| compound | system | method | remark | Bader charge of the reacting O atom at the transition state [e] | Bader charge of the reacting Si atom at the transition state [e] | Bader charge of the reacting C atom at the transition state [e] | Bader charge of the reacting F atom at the transition state [e] |
|---|---|---|---|---|---|---|---|
| amorphous SiO2 surface with 4.1 fluorine atoms per square nanometer | etch step (*O)SiF3 + CHF3(g) → *OCHF2 + SiF4(g) (CHF3 breaking the last Si-O back bond; once the site has reacted with 1 HF), at the Si that starts bonded to F at 1.56, F at 1.57, F at 1.57 and O at 1.61 Å, whose 1.61 Å bond breaks, 1.45 nm² cell | r2SCAN+rVV10 | one patch of a glass that a learned potential made; one site of one small amorphous model; the surface is metastable, as it has a lower form; charges from the smooth valence density | -1.55 | 3.30 | 1.67 | -0.84 |